DFT results

Task: estimate the r2SCAN+rVV10 shifted to the HSE06 gap result for Ba$_6$Ge$_2$NF (P2$_1$/c, no. 14).
Answer: calculated onset above band gap 0.07 eV, onset of direct absorption at 10 per μm 1.30 eV, direct absorption at 589 nm 51 per μm and efficiency of an ideal solar cell 0.5 μm thick by direct absorption 24.3 %